Computed values

KNa2O4V (I-42m)
functional: SOGGA
calculated width of the largest electronic gap close to E_F: 3.886 eV
calculated energy separation between the highest filled and lowest empty states: 3.886 eV

AuB4Pt3 (C222)
functional: PBEsol
optical reflectivity at a wavelength of 589 nm: 39.97 %
n at 589 nm: 2.972
extinction coefficient k at 589 nm: 2.007
n at 193 nm: 1.620
extinction coefficient k at 193 nm: 1.889

Cd6HgSe7 (R3m)
functional: HSE06
calculated width of the largest electronic gap close to E_F: 1.003 eV
calculated energy separation between the highest filled and lowest empty states: 1.003 eV

V (Im-3m), (111) surface, 3.4 Å film
functional: HSE12
remark: doubtful
electron work function: 4.09 eV
experiment: V (bcc, Im-3m): work function 4.3 eV (photoelectric emission)